DFT results

Compound; Space group; System; Functional; Remark; Result
monoclinic hafnia; P2_1/c; tungsten–oxygen defect pair (W_Hf–O_i), charge 0, atom: Hf with 8 O at 2.05 to 2.34 Å, 2.2 Å from the defect; r²SCAN; -; "net Bader charge on Hf in the ground state 2.67 e; Bader charge difference Δq of Hf (defective minus pristine crystal) 0.02 e"
InGaZnO4 in a low-density amorphous state at 5.53 g/cm³; -; "O atom (bonded to 1 In and 2 Ga; 3.82 Å from the defect) at an O vacancy holding one H (charge -1; as H on metal; the missing O was bonded to 1 Ga and 2 Zn; nearest metals Zn at 1.8 Å, Zn at 2.5 Å, Ga at 2.7 Å, Zn at 3.4 Å and Ga at 3.8 Å)"; LAK on r²SCAN geometries; "such values missed their lab check; a learned potential made the glass; metals trap two of the electrons, and in HSE06 such forms are almost never as stable as charge +1"; ¹⁷O quadrupole coupling constant (C_Q) 4.81 MHz
c-silicon; -; aluminum in an interstitial position (Al_i), charge +2, spin 1/2, about Td symmetry, nucleus: Si with 4 Si at 2.35 to 2.36 Å, 4.85 Å from the atom with the most spin, mean of 4 alike; HSE; the isotropic part lacks core polarization; "smallest-magnitude principal value of the ²⁹Si hyperfine tensor -48.7 MHz; ²⁹Si principal hyperfine coupling constant (intermediate in magnitude) -48.7 MHz; ²⁹Si A-tensor eigenvalue of greatest magnitude -68.1 MHz"
surface-fluorinated α-Al2O3(0001), 10.2 F nm⁻²; -; reaction Al(Me2amd)* + F* + H(Me2amd)(g) → Al(Me2amd)2* + HF(g) (Me2amd = N,N'-dimethylacetamidinate) at a top Al atom (originally bonded to 3 F and 3 O), on a reconstructed surface, cell area 1.37 nm²; ωB97M-V//r²SCAN+rVV10; "not checked against measurements; the starting site has a lower form; the surface has many rebuilt forms, and lower ones may exist"; energy change on ligand uptake -0.45 eV
tetragonal (P42/nmc) Hf0.5Zr0.5O2 with Ge on 6.25% of the cation sites; -; clamped to the polar phase's (111) plane at +2% biaxial strain, in its own lowest orientation, one quasi-random Hf15Zr15Ge2O64 cell; r²SCAN+rVV10; the tetragonal cell is distorted, and is tetragonal only on average; "crystallographic density 8.002 g cm⁻³; effective frequency of the polar phonons 251 cm⁻¹"
α-quartz silicon dioxide; P3_221; arsenic–hydrogen defect pair (As_Si–H_i), charge +1, spin 1/2, about C1 symmetry, nucleus: O with 2 Si at 1.60 to 1.61 Å, 4.13 Å from the atom with the most spin; HSE; this charge is never the stable one; "principal component of A(¹⁷O) with the smallest absolute value -2.62 MHz; intermediate-magnitude principal value of the ¹⁷O hyperfine tensor -2.71 MHz; oxygen-17 hyperfine interaction tensor eigenvalue farthest from zero -9.71 MHz; core-polarisation term of the isotropic ¹⁷O HFCC 1.77 MHz"
IrAl; Pm-3m; cobalt substitutional on iridium (CoIr); GGA-PBEsol; -; μ_Co of the defect atom (local, > 0 if aligned with the cell moment) 0.91 μ_B
La3TiBi5; P6_3/mcm; r2SCAN-relaxed structure; PBEsol + Boltzmann transport with a constant relaxation time; "the same calculation in r2SCAN missed its lab check on Hall coefficients for a constant mean free path; without dispersion, so weakly bound layers or chains may lie too far apart; the mean Hall coefficient's sign depends on the scattering that is assumed; so anisotropic that a polycrystal's value can lie far from the mean"; "295 K ordinary Hall coeff. (low field, B along a, − for electrons, + for holes) 11.4 ×10⁻¹⁰ m³/C; low-field ordinary Hall coefficient RH at 295 K for B ∥ c -19.4 ×10⁻¹⁰ m³/C; ordinary ⟨RH⟩ (295 K, B → 0, orientation average) 1.15 ×10⁻¹⁰ m³/C"